* bixbyite diindium trioxide, substitutional Cr on the In site (Cr_{In}), charge +2, spin 1/2, on the In site with 6 O at a mean 2.19 Å, about C2 symmetry, nucleus: In with 5 O at 2.14 to 2.17 Å, 3.47 Å from the atom with the most spin, mean of 2 alike: HSE06 (remark: the isotropic part lacks core polarization) A(¹¹⁵In) principal value (smallest in magnitude) 37.5 MHz, indium-115 hyperfine tensor eigenvalue with the second-largest absolute value 38.3 MHz, A(¹¹⁵In) principal value (largest in magnitude) 41.5 MHz
* the gas-phase protolysis SiCl(CH3)3 + HI → SiClI(CH3)2 + CH4: ωB97X-D3(BJ) Δ_rS(298 K, 1 bar) 1.9 J/(mol K), zero-point vibrational energy contribution to the heat of reaction 9.7 kJ mol⁻¹
* the first transition state in the aqueous cleavage of the Si-N bond of Si(NH2)3-NH2 (a cluster model of silicon nitride) by acid hydrolysis with H3O⁺, 6 further explicit waters, etchant at 1 mol/L, associative path; at this point: Si-O forms: ωB97M-V/SMD//B3LYP-D4 Si–N(leaving group) Wiberg bond index 0.58, IAO partial charge of the central Si 1.75 e, IAO atomic charge on the departing N atom -0.79 e, Wiberg index of the developing Si···O bond 0.13
* gaseous NbF5(NCMe)⁺, doublet, rearranged, cation of: (acetonitrile)pentafluoroniobium: ωB97X-D3(BJ) minimum Nb-F distance 1.791 Å, distance between Nb and N 3.300 Å
* Ti(N(CH3)2)4* -> Ti(N(CH3)2)3* + N(CH3)2* on Si-terminated C54-TiSi2(111) with 13.2×10¹⁴ H cm⁻² preadsorbed, surface cell area 1.82 nm²: rev-vdW-DF2 (remark: the layer has a lower arrangement that the search missed; the surface itself rearranges; counts from the reactant's rearranged layer; the top may be too high, as its layer is in a higher form than the reactant's; the search may have missed a lower arrangement of the layer; may include a further rebuilding of the surface) transition-state Ti–N bond length for the bond being broken 3.35 Å, magnitude of the imaginary vibrational wavenumber at the saddle point, slab kept rigid 55 cm-1, net atomic Bader charges summed over the adsorbate in the transition state -0.56 e, ZPE(TS) − ZPE(reactant state) 0.06 eV
* CH3CHOH/Pt(111): r2SCAN+rVV10//rev-vdW-DF2 (remark: the same calculation in rev-vdW-DF2 missed its lab check) energy of formation from CH4(g), H2O(g) and H2(g) 1.17 eV
* W at the Σ13 (431)[-111] symmetric tilt grain boundary in fcc Cu, Cu substitutional site, 3.1 Å off the boundary plane, 1 solute/0.98 nm²: r2SCAN (remark: this method missed its lab check) E_seg relative to a substitutional site in bulk Cu (negative if bound) -0.27 eV
* diamond-cubic Ge (Fd-3m), interstitial P, charge -1, no free-carrier scattering, 1e20 defects/cm³, 300 K, relaxation-time approximation: HSE06 (partly with r2SCAN force constants) + T-matrix and Boltzmann transport (remark: the same calculation in r2SCAN missed its lab check on dopants that give free carriers; rough, as its electronic state depends on the k-points; rough, as an atom is too loosely held to be harmonic) phonon frequency at 50% cumulative lattice thermal conductivity 0.96 THz, phonon mean free path (MFP) at which cumulative κ reaches 50% of the total 1200 nm
* Ga-doped polar orthorhombic ZrO2 (Pca2₁) with Ga on 6.25% of cation sites and charge-compensating vacancies on 1.56% of O sites, (001) film, ε_xx = ε_yy = 0%, single SQS cell (Zr30Ga2O63), lowest unconstrained switching pathway found, 32 f.u. switched: HSE06 on r2SCAN+rVV10 geometries (remark: not checked against measurements) activation barrier for ferroelectric switching 19.6 meV per formula unit
* clean Si(100)-p(2×2) buckled-dimer surface after addition of 1.7 HCl per nm², recoil ejection of SiCl from the surface, whole SiCl group kicked along the outward surface normal, 3 Si–Si bonds to the surface, group's Si atom 1.94 Å below the topmost atom, 1.18 nm² cell, 0 K: r2SCAN molecular dynamics (remark: this method missed its lab check on differences between elements' cohesive energies; a weaker kick sends it skimming sideways, and might free it in the end; the threshold for a recoil of one of its atoms alone could be quite different) threshold energy for recoil ejection 9.18 eV, ratio of the recoil energy threshold to the removal energy with atoms held fixed 1.49
* SiH2CH3 adsorbed on Si-terminated MnP-type RhSi(011) (axes b < a < c) precovered with 4.4 PF3 per nm², surface cell area 1.58 nm²: rev-vdW-DF2 net Bader charge of the adsorbate 0.16 e, adsorbate-induced work function change -0.21 eV, maximum harmonic vibrational wavenumber of the adsorbate 3089 cm-1
* polar orthorhombic hafnium(IV) oxide (Pca2_1, No. 29), Ta-Y pair (Ta_{Hf}–Y_{Hf}), charge +1, spin 1/2, about C1 symmetry, nucleus: O with 3 Hf at 2.09 to 2.17 Å and 1 Y at 3.04 Å, 2.7 Å from the atom with the most spin: r2SCAN on HSE06 geometries (remark: the electron may be partly the host's own) ¹⁷O quadrupolar coupling constant C_Q 0.93 MHz, Voronoi spin population of the atom 0.065 electrons